Computed values

At the r2SCAN+rVV10 level, Bi2 Ca2 Rh1 (C2/m) shows a R at λ = 450 nm of 39 %, a R at λ = 550 nm of 40 %, a R at λ = 633 nm of 39 % and a R at λ = 650 nm of 39 %.
At the DFT (r2SCAN) level, In2 La1 Pd1 Pt1 (P4/nmm) shows a R at λ = 450 nm of 39 %, a R at λ = 550 nm of 54 %, a R at λ = 633 nm of 57 % and a R at λ = 650 nm of 57 %.